crystal & symmetry & system & functional & remark & formation energy from the elements [eV atom⁻¹] \\
\hline
BaMg3O4 & Cmmm & - & GGA-PBEsol & - & -2.36 \\
KVN$_{2}$ & Fd-3m & - & PET-MAD-S 1.6+D3(BJ) (machine-learned potential) & - & -0.95 \\
orthorhombic BeAg2SnTe4 & Ama2 & - & r2SCAN-L & doubtful: it includes the strain energy of another functional's geometry & -0.17 \\
InGa$_{2}$B$_{3}$As$_{6}$ & P3m1 & - & r²SCAN & - & 0.02 \\
Fe2Al3Sn & Fd-3m & - & BEEF-vdW & - & -0.03 \\
Zr2TiRh3 & Immm & - & RPA@r2SCAN & - & -0.82 \\
Cu3PSe4 & I-42m & - & HSE & - & -0.27 \\
TiZnSn & P6$_{3}$/mmc & - & GGA-PBEsol & - & -0.16 \\
BaZrPd2Sb2 & P-3m1 & - & MS-PBEl & - & -0.96 \\
CuAu5 & P2/m & - & MACE-MPA-0 (machine-learned potential) & - & -0.01 \\
thortveitite-type In$_{2}$Si$_{2}$O$_{7}$ & - & - & LDA & doubtful: it includes the strain energy of another functional's geometry & -2.55 \\
Bi$_{3}$InSe$_{6}$ & R-3m & R-3m order with 0% unlike pairs & MACE-MPA-0 (machine-learned potential) & doubtful: it includes the strain energy of another functional's geometry & -0.42 \\
Ba2CoKN & P4/mmm & - & HSE & - & 0.39 \\
LaYCu$_{2}$Ni$_{2}$ & P-3m1 & - & OFR2 & doubtful: it includes the strain energy of another functional's geometry & -0.28 \\
RuAu4Cu3 & Pmmm & - & PET-OMat-S (machine-learned potential) & - & 0.11 \\
Sn$_{8}$TeO$_{7}$ & Cm & - & SOGGA & doubtful: it includes the strain energy of another functional's geometry & -1.07 \\
CoNiRu$_{6}$ & Cmmm & - & HSE & doubtful: it includes the strain energy of another functional's geometry & 0.30 \\
PdInF$_{6}$ & P2$_{1}$/c & - & r²SCAN & - & -2.12 \\
SnMo$_{2}$Se$_{2}$Te$_{4}$ & P3m1 & - & rVV10 & - & -0.11 \\
CaPdInGe & R3m & - & vdW-DF2 & - & -0.45 \\
UIrGe$_{2}$ & Immm & - & MS1 & doubtful: it includes the strain energy of another functional's geometry & -0.41 \\
Fe$_{2}$NiAl$_{3}$ & P4/mmm & - & GGA-PBEsol & - & -0.49 \\
CoFePtNi & P4mm & - & WC & doubtful: it includes the strain energy of another functional's geometry & 0.01 \\
ordered Cs$_{0.5}$K$_{0.5}$PbAs & P3m1 & - & r²SCAN & - & -0.48 \\
BeFe$_{2}$O$_{4}$ & Pnma & - & PBE+U & - & -2.10 \\
InB$_{2}$P$_{2}$Sb & P3m1 & - & MS2 & doubtful: it includes the strain energy of another functional's geometry & 0.20 \\
NbMn8Fe3 & P3m1 & - & GGA-PBEsol & doubtful & 0.02 \\
Pt$_{2}$P & P4/mmm & - & LDA & - & -0.15 \\
ordered Rb$_{1.5}$Na$_{0.5}$AuP & Pm & - & GGA-PBEsol & - & -0.42 \\
Y5Ti3N8 & R-3m & - & HSE & - & -1.69 \\
CdCoSe$_{2}$ & P-4m2 & - & r2SCAN-L & not the ground state; doubtful: it includes the strain energy of another functional's geometry & -0.20 \\
SnBiTe$_{3}$ & P-31m & - & LDA & doubtful: it includes the strain energy of another functional's geometry & -0.11 \\